First-principles data

Task: estimate the DFT-r2SCAN result for interstitial Ta in NbN (space group P-6m2) (remark: not checked against measurements; the whole cell distorts, so it may depend on the cell's size; it pushes an atom of Nb off its site).
Answer: E_sol(Ta) vs. bulk Ta 11.34 eV